First-principles data

formula, space group, case, theory, remark, specific surface energy [J/m^2], measured
ThCd₂, P6/mmm, "(112̄0)-oriented surface, 7.5 Å thin film", DFT-PBEsol, -, 1.14, -
Mg₅ZnO₆, Cmmm, "(010)-oriented surface, 19.0 Å thin film", LAK, doubtful: it includes the strain energy of another functional's geometry, 1.04, -
TiTaSi₄, C2/m, "(100)-oriented surface, 20.4 Å thin film", PET-OMAD-S (machine-learned potential), -, 1.45, -
α-PbO2-type germanium oxide, -, "(001)-oriented surface, 7.3 Å thin film", DFT-PBE, doubtful, 1.08, -
zinc telluride (ZnTe), -, "(110)-oriented surface, 15.0 Å thin film", PET-OMAD-S (machine-learned potential), -, 0.32, "surface energy = 0.56 J/m² ((110) face, fracture energy, fracture experiments)"
NaCl-type magnesium selenide, -, "(110)-oriented surface, 9.7 Å thin film", DFT (LDA), doubtful: it includes the strain energy of another functional's geometry, 0.92, -
CeNi₂Ge₂, I4/mmm, "(100)-oriented surface, 8.2 Å thin film", MACE-MPA-0 (machine-learned potential), -, 1.25, -
elemental silver (Ag), -, "(001)-oriented surface, 12.0 Å thin film", DFT (LDA), -, 1.29, Ag (Fm-3m): mean surface energy = 1.13 J/m² (solid-vapor)
rock-salt hafnium monocarbide, Fm3̄m, "(001)-oriented surface, 7.0 Å thin film", PET-MAD-S 1.6 (machine-learned potential), -, 1.87, "HfC (phase not stated): mean surface energy = 1.825 J/m² (1773 K, multiphase equilibrium)"
Cd₃Se₂Te, P6₃mc, "(101̄0)-oriented surface, 3.8 Å thin film", PBE+D3(BJ), doubtful: it includes the strain energy of another functional's geometry, 0.34, -
niobium phosphide (NbP), P6̄m2, "(112̄0)-oriented surface, 9.9 Å thin film", PET-OMAD-S (machine-learned potential), -, 2.42, -
FeB-type titanium monosilicide, Pnma, "(001)-oriented surface, 9.9 Å thin film", DFT-PBE, doubtful: it includes the strain energy of another functional's geometry, 2.38, -